| Compound | System | Method | Remark | Result |
|---|---|---|---|---|
| c-In2O3 | Ag dopant on an In site (AgIn), in its lowest form at each charge | HSE | not checked against measurements | relaxation volume (charge -1, Fermi level at the valence band top) 4.1 Å³; relaxation volume (charge -1, Fermi level at the conduction band bottom) -1.8 Å³ |
| the reaction CH3N(CH3)CH2CH(O)N(CH3)CH3* → CH3N(CH3)CH(O)CHN(CH3)CH3* + H* on Co(0001) | - | rev-vdW-DF2 | not checked against measurements | reaction energy (each species adsorbed separately) 0.18 eV |
| amorphous In-Ga-Zn oxide (In:Ga:Zn = 2:3:1) | O atom (bonded to 2 In and 2 Ga; 2.64 Å from the defect) at an O vacancy (charge +2; the missing O was bonded to 4 In; nearest metals In at 2.0 Å, In at 2.3 Å, In at 2.3 Å, In at 2.4 Å and Ga at 3.8 Å) | LAK on r2SCAN geometries | such values missed their lab check; a learned potential made the glass; includes a lasting rearrangement of the glass | quadrupole coupling C_Q of ¹⁷O 3.27 MHz |
| 4H-SiC | F dopant on a C site complexed with a vanadium dopant on a Si site, 4H polytype, charge +3, spin 1/2, on the quasi-cubic site of C and the quasi-cubic site of Si, about C1 symmetry, nucleus: C with 3 Si at 1.86 to 1.92 Å and 1 V at 1.89 Å, 1.89 Å from the atom with the most spin | r2SCAN on HSE06 geometries | - | net spin on the atom (in its Voronoi cell) -0.037 electrons |
| CHCHC(a) → C2H2(a) + C(a), NiAl(100), Al termination | - | r2SCAN+rVV10//rev-vdW-DF2 | not checked against measurements | reaction energy (each species adsorbed separately) -0.87 eV |
| aqueous cleavage of the Si-Si bond of Si(OH)3-SiH2PH2 (a cluster model of phosphorus-doped silicon) by F⁻ | 3 further explicit waters, etchant at 1 mol/L, associative path | r2SCAN-D4/SMD//B3LYP-D4 | this method missed its lab check | Gibbs energy barrier at 25 °C (largest rise from the reactants or any minimum reached first) 45.2 kJ/mol; log10 of the Eyring rate per bond in s⁻¹ (25 °C, 1 mol/L of etchant) 4.9 |
| Ru(0001), with a quarter layer of O in hcp hollows (2×2) | band of the symmetric C-H stretch of CH3 bonded to N (6 modes per cell) at the reacting site after the step Hf(NMe2)4 → Hf(NMe2)3* + NMe2*, 1.0 nm² cell | rev-vdW-DF2 | such values missed their lab check in r2SCAN+rVV10; the product may have lower forms | harmonic wavenumber (intensity-weighted mean) 2860 cm-1 |
| one Cl atom replacing one O atom in amorphous In-Ga-Zn oxide (In:Ga:Zn atomic ratio 10:1:1) | - | HISS | a learned potential made the glass; not checked against measurements; the sites that gave a value needn't be typical | standard deviation over sites of the reaction energy of filling the O vacancy (from ½Cl2, charge 0 when empty and +1 when filled, Fermi level at the conduction band minimum) 1.26 eV; standard deviation over sites of the reaction energy of filling the O vacancy (from ½Cl2, charge +2 when empty and +1 when filled, Fermi level at the conduction band minimum) 0.33 eV |
| corundum-type Ga2O3 | Ni interstitial defect (Ni(i)), charge +2, 2 unpaired electrons, no free-carrier scattering, 1e20 defects/cm³, 300 K, relaxation-time approximation | HSE06 (partly with r2SCAN force constants) + T-matrix and Boltzmann transport | the same calculation in r2SCAN missed its lab check on dopants that give free carriers; the defect's scattering is probably a little low; leaves out scattering by the defect's spin or reorientation | phonon frequency (below which 50% of the heat is carried) 2.3 THz; phonon mean free path (below which 50% of the heat is carried) 53 nm |
| Si | Bi–vacancy pair (E center) (BiSi–VSi), in its lowest form at each charge | HSE | the spin is unsure | lowest principal value of the elastic dipole (positive if it expands the crystal) (charge +1, Fermi level at the valence band top) -4.1 eV; middle principal value of the elastic dipole (positive if it expands the crystal) (charge +1, Fermi level at the valence band top) 2.1 eV; highest principal value of the elastic dipole (positive if it expands the crystal) (charge +1, Fermi level at the valence band top) 6.4 eV |
| gaseous TaO2 | name: tantalum dioxide | G0W0@ωB97X-D3(BJ)//ωB97X-D3(BJ) | not checked against measurements | binding energy of occupied level 1 (counted from the highest, with levels of like energy grouped) 8.8 eV; binding energy of occupied level 2 (counted from the highest, with levels of like energy grouped) 10.6 eV; binding energy of occupied level 3 (counted from the highest, with levels of like energy grouped) 11.9 eV; binding energy of occupied level 4 (counted from the highest, with levels of like energy grouped) 11.9 eV; binding energy of occupied level 5 (counted from the highest, with levels of like energy grouped) 12.4 eV; binding energy of occupied level 6 (counted from the highest, with levels of like energy grouped) 12.8 eV |
| amorphous ternary oxide containing gallium and zinc in a mole ratio of 1 to 1 | Ga atom (bonded to 4 O; 2.58 Å from the defect) at interstitial H (charge +1; as a hydroxyl; nearest metals Zn at 2.3 Å, Ga at 2.6 Å, Ga at 2.6 Å, Zn at 2.6 Å and Zn at 2.7 Å) | LAK on r2SCAN geometries | such values missed their lab check; a learned potential made the glass | quadrupole coupling C_Q of ⁷¹Ga -13.6 MHz |